crystal  case  functional  remark  core-level C 1s binding-energy shift (relative to C bonded to H, O and 2 C in gaseous iPrOH) [eV]  initial-state part of the C 1s shift (relative to C bonded to H, O and 2 C in gaseous iPrOH) [eV]  final-state (screening) part of the C 1s shift (relative to C bonded to H, O and 2 C in gaseous iPrOH) [eV]
amorphous SiO2 surface with OH at an areal density of 4.1 nm⁻²  C atom (in a molecule with no bond to the surface; bonded to H, O and 2 C) of intact adsorbed iPrOH, coverage 0.69 per nm²  r2SCAN ΔSCF on r2SCAN+rVV10 geometries  not checked against measurements; one small patch, and a learned potential made the glass; the surface is metastable, as it has a lower form  -0.19  0.58  -0.77